K<sub>2</sub>Cu<sub>3</sub>Se<sub>3</sub> (C2/m) by r2SCAN+rVV10 -> smallest principal value of ħω_p 0.33 eV, second-highest principal plasma energy divided by the highest 0.33, solar-weighted absorptance of a planar surface 76 %, visible light transmission (VLT) at 10 nm film thickness 81 %, plasmonic FOM (−Re ε/Im ε) at 633 nm 0.00, reflectance at 633 nm 16 %
Be<sub>18</sub>Si<sub>5</sub>C<sub>14</sub> (P-4m2) by r²SCAN -> TDDFT reflectance at 58.4 nm 42.4 %, TDDFT reflectance at 30.4 nm 0.83 %, TDDFT absorption depth at 58.4 nm 9.2 nm, TDDFT absorption depth at 30.4 nm 56.7 nm